Calculations on the Sc-V-Ru compound Sc2V3Ru (R-3m) with DFT (PBEsol) yield a calculated band-gap energy of 0.00 eV. With hybrid DFT (HSE06), we obtain for rubidium copper chloride (RbCuCl4) (C2/c) a calculated minimum direct band gap of 1.90 eV. With r²SCAN+U, we obtain for potassium iron fluoride (KFeF3) (Cmmm) a degree of spin polarisation of a current flowing in the best direction of 0.0 %, a maximum altermagnetic spin splitting of 0.00 eV and a mean altermagnetic spin-splitting energy ⟨ΔE⟩ of 0.000 eV. Calculations on BaHfF6 (Cmme) with DFT (r2SCAN) yield a calculated band-gap energy of 8.05 eV. Calculations on beryllium manganese oxide (Be3MnO4) (P-43m) with r²SCAN+U yield a magnetic moment of 0.00 μB/atom. Calculations on B2 EuS with DFT (r2SCAN) yield an enthalpy of formation of -2.12 eV per atom. Experiment gives EuS (Fm-3m) a formation enthalpy of -443.5 kJ/mol, or -2.298 eV/atom. Calculations on MoO2(OH)2·H2O (C2) with r²SCAN+D4 yield an enthalpy of formation of -1.44 eV per atom. Experiment gives MoO3(H2O)2 (P21/c) a formation enthalpy of -1360 kJ/mol. With HSEsol, we obtain for rubidium cadmium phosphide (RbCdP) (I41md) an enthalpy of formation of -0.24 eV per atom.